Crystal  Symmetry  System  Functional  Result
K3TiCl6  R-3  -  DFT-PBEsol  compression modulus 17 GPa
potassium sodium tin chloride KNaSn₂Cl₆  R3, no. 146  neutral vacancy on the Sn sublattice (3-fold site), simulation box of 30 atoms  DFT (r2SCAN)  average outward relaxation of the first-neighbor shell around the defect 0.772 Å; maximum change in position of a host atom 2.291 Å